At the LDA level, niobium nitride (I41md, tetragonal) (remark: doubtful: the gap is so narrow that the bands may be inverted) shows a directionally averaged hole effective mass (harmonic mean) of 0.855 m0. According to r2SCAN+D3(BJ), HfSnCl8 (P-1, triclinic) ((2+2) SL) (remark: doubtful) has a directionally averaged hole effective mass (harmonic mean) of 2.019 m0. According to PBE, SbAsFeGaO6 (R3, rhombohedral) ((1+1) SL) (remark: not the ground state) has a magnetization M of 0.50 μ_B/atom. At the optB88-vdW level, a 2D form of lead bromide (parallel bilayer, Br-on-Pb stacking) shows an adhesion energy between the two layers of 0.234 J m-2. At the PBEsol level, wurtzite MgSe (P63mc) shows a directionally averaged hole effective mass (harmonic mean) of 0.480 m0. At the r²SCAN level, CdHgZn2S2Se2 (P3m1, trigonal) ((3+3) SL) shows an E_form of -0.68 eV per atom. At the PBE0@PBE level, a 2D form of gallium telluride (2L, parallel orientation, Te eclipsing Te) shows a calculated band gap Eg of 2.33 eV. According to PBEsol, TaTiRu2Rh2Co2 (Pmmm) (1 + 1 superlattice) has a D_calc of 11.91 g cm⁻³, a nearest-neighbor distance averaged over all atoms of 2.626 Å, a length of lattice vector a of 3.694 Å, a lattice parameter b of 3.780 Å, a cell parameter along the c axis of 7.534 Å and a mean nearest-neighbour (NN) distance of tantalum for a coordination number of 12 of 2.661 Å. According to PBE, MgCuCo2N (P4/mmm) (2 + 2 superlattice) has a V/N of 12.0 Å^3/atom. According to HSE06, a 2D form of MoSSe (180°-twisted bilayer, Se-on-S stacking) (remark: doubtful) has a VBM depth below vacuum of 6.39 eV. At the r²SCAN level, SiGeC6 (P-4m2) (2 + 2 superlattice) shows an E_form of 0.63 eV per atom. According to PBE+D3(BJ), a 2D form of SnSeTe (parallel bilayer, Te-on-Se stacking) (remark: doubtful) has a work function φ of 5.28 eV. According to WC, TiMoSiGe (P3m1, trigonal) ((1+1) SL) has a V/N of 15.2 Å^3/atom. At the PBE level, HfSn3S8 (R-3m, rhombohedral) (remark: doubtful: it includes the strain energy of another functional's geometry) shows an E_form of -0.64 eV per atom. At the LDA level, MgCdZn2O4 (P4/mmm, tetragonal) ((2+2) SL) shows a D_calc of 6.679 g cm⁻³, a nearest-neighbor distance averaged over all atoms of 2.092 Å, a length of lattice vector a of 3.083 Å, a cell parameter along the c axis of 17.34 Å, a mean nearest-neighbour (NN) distance of magnesium for a coordination number of 6 of 2.129 Å and a mean nearest-neighbour (NN) distance of cadmium for a coordination number of 6 of 2.223 Å. According to WC, GeSiCSn (P3m1, trigonal) (remark: doubtful: it includes the strain energy of another functional's geometry) has an E_form of 0.39 eV per atom. At the PBEsol level, Ge2SnSiO8 (P1, triclinic) ((1+1) SL) shows an E_form of -1.87 eV per atom. At the HSE06 level, a 2D form of cobalt(II) iodide (bilayer, 180° twist, I on top of I) shows a calculated band gap Eg of 0.00 eV. At the PBE+D3(BJ) level, a sheet of BiSbTe3 (two layers, parallel, Te over Sb) shows an adhesion energy between the two layers of 0.392 J m-2. At the PBE level, Ba6PNBi2 (P-3m1, trigonal) ((1+1) SL) shows a V/N of 39.9 Å^3/atom. At the r²SCAN level, Fe2SeTe (P-6m2) shows a calculated band gap Eg of 0.00 eV. According to LDA, a 2D form of carbon (parallel-stacked bilayer with C in the hollow position) (remark: doubtful) has a work function φ of 4.51 eV. At the PBEsol level, Pb2Sn2TeSSe2 (P4/mmm) (1 + 1 superlattice) shows a V/N of 28.0 Å^3/atom. At the PET-MAD-S 1.6+D3(BJ) (machine-learned potential) level, Mg2ZnCdTe4 (P-4m2, tetragonal) ((1+1) SL) shows a Hill shear modulus of 15.26 GPa, a Hill Young's modulus EH of 40.64 GPa, a C11 of 65.63 GPa, a C12 of 20.48 GPa, a C13 of 33.94 GPa and a C33 of 54.87 GPa.